First-principles data

Pt3CoO4 (Cc, no. 9) was studied in r2SCAN meta-GGA, where its net magnetic moment μ equals 0.36 μ_B/atom.
Within DFT (PBEsol), FePt2Ni (P4/mmm, no. 123) (-0.75% biaxial strain in the (001) plane) is found to have a net magnetic moment μ of 1.17 μ_B/atom.
Within MN15-L, L12 Fe3Ga (Pm-3m, no. 221) is found to have a net magnetic moment μ of 1.96 μ_B/atom.
Cs2LiVI6 (P-3m1, no. 164) was studied in PBEsol+SOC, where its net magnetic moment μ equals 0.20 μ_B/atom.
Sn2VSe5S (Cm) was studied in HSE06+D3(BJ), where its net magnetic moment μ equals 0.11 μ_B/atom.
Within r2SCAN meta-GGA, Ti5Ru3 (Im-3m, no. 229) is found to have a net magnetic moment μ of 0.35 μ_B/atom.
V6Pt7 (R-3m, no. 166) was studied in AM05, where its net magnetic moment μ equals 0.26 μ_B/atom.
Within HSE06+D3(BJ), C6H12CuN2O8 (P-1, no. 2) is found to have a net magnetic moment μ of 0.03 μ_B/atom.
Within DFT (PBEsol), Fe4N3 (I4/mmm, no. 139) is found to have a net magnetic moment μ of 1.09 μ_B/atom.
Within HSE06 hybrid DFT, MnTe5 (Cmmm, no. 65) (remark: not the ground state) is found to have a net magnetic moment μ of 0.70 μ_B/atom.
CsRbMgCrH6 (P3m1, no. 156) (spins alternating (0001) planes) was studied in DFT (PBEsol), where its net magnetic moment μ equals 0.00 μ_B/atom.
RbIrAsO6 (P312, no. 149) was studied in OFR2, where its net magnetic moment μ equals 0.20 μ_B/atom.
Within DFT (PBEsol), V3As2 (P4/m, no. 83) is found to have a net magnetic moment μ of 0.14 μ_B/atom.
Nb4Mn4Ni4GaSi3 (P-43m) was studied in HSE06 hybrid DFT (remark: doubtful), where its net magnetic moment μ equals 0.66 μ_B/atom.
Within WC, MnCoSi (I4mm, no. 107) (on the lattice of MnCoGe) is found to have a net magnetic moment μ of 0.97 μ_B/atom.
Within r2SCAN meta-GGA, V3WNi3Si5 (R3m, no. 160) is found to have a net magnetic moment μ of 0.19 μ_B/atom.